Calculated properties

## Na4CuPdF8 (sodium copper palladium fluoride) (#2), (001) plane strained biaxially by -1.2%
r2SCAN+D3(BJ)-ATM results
net magnetic moment μ: 0.1 Bohr magnetons per atom

## KVSe2 (potassium vanadium selenide) (#160)
rSCAN results
net magnetic moment μ: 0.5 Bohr magnetons per atom

## CoBa2Se2O6Cl2 (#58), -1% strain applied along the [010] axis
DFT-PBEsol results
net magnetic moment μ: 0.2 Bohr magnetons per atom

## NiMn intermetallic (#123), same cell size and shape as NiPt
DFT-PBE results
net magnetic moment μ: 2.1 Bohr magnetons per atom